Computed values

Ti2AlC (space group P63/mmc), B bound to the Al vacancy
functional: RPBE on rescaled r²SCAN geometries
remark: not checked against measurements
base-10 logarithm of the number of vacancies per host atom needed to bind half of the boron atoms at 100 °C: -12.3
base-10 logarithm of the number of vacancies per host atom needed to bind half of the boron atoms at 400 °C: -7.5
base-10 logarithm of the number of vacancies per host atom needed to bind half of the boron atoms at 800 °C: -5.3